A (101)-oriented surface of scheelite-type scandium orthovanadate (I4_1/a, no. 88) (13.2 Å film) was studied in HISS, where its electron affinity equals 3.3 eV. Within DFT (PBEsol), a (110)-oriented surface of monoclinic CdNaSbS3 (C2/c, no. 15) (8.5 Å film) is found to have an electron affinity of 4.3 eV. Within mBEEF, a (010)-oriented surface of monoclinic Ag2GeTe3 (Cc, no. 9) (13.3 Å film) is found to have an electron affinity of 4.8 eV. Within DFT (PBEsol), a (10-10)-oriented surface of rhombohedral LuNaO2 (R-3m, no. 166) (9.5 Å film) is found to have an electron affinity of 2.4 eV. Within DFT-LDA, a (100)-oriented surface of monoclinic PbLiCsSe2 (C2/m, no. 12) (7.6 Å film) is found to have an electron affinity of 2.6 eV. A sheet of AsSe2 (C2) (1 layer) was studied in HSE03, where its electron affinity equals 3.3 eV. Within HSE06 hybrid DFT, a (311)-cut slab of dilithium oxide (about 14 Å thick) is found to have an electron affinity of 1.2 eV. A 2D form of rhombohedral As2SSe2 (R-3m, no. 166) (3 layers) was studied in TM, where its electron affinity equals 4.5 eV. A (110)-oriented surface of orthorhombic MgHN (Ama2, no. 40) (5.3 Å film) was studied in HSE06 hybrid DFT, where its electron affinity equals 2.3 eV. Within r2SCAN meta-GGA, the (010) surface of AgAlS2 (Pna21) (11.8 Å film) is found to have an electron affinity of 3.7 eV. Within HSE03, a (11-20) film of Sr2BiI (about 10 Å thick (on the ordered crystal's own axes)) is found to have an electron affinity of 2.7 eV. Within rev-vdW-DF2, a 2D form of trigonal AlSCl (P3m1, no. 156) (1 layer) (remark: doubtful) is found to have an electron affinity of 4.3 eV. Within HSE06 hybrid DFT, a (110)-oriented surface of orthorhombic CsPSSe2 (Immm, no. 71) (22.7 Å film) is found to have an electron affinity of 3.0 eV. A (010)-oriented surface of monoclinic In2PAs (Cm, no. 8) (6.3 Å film) was studied in HSE06 hybrid DFT, where its electron affinity equals 4.3 eV. A (11-20)-oriented surface of rhombohedral Zn2HgS2Se (R3m, no. 160) (5.9 Å film) was studied in DFT-LDA, where its electron affinity equals 4.1 eV. Within r2SCAN+rVV10, a (10-11)-oriented surface of rhombohedral CaLi4Sb2 (R-3m, no. 166) (7.9 Å film) is found to have an electron affinity of 1.6 eV.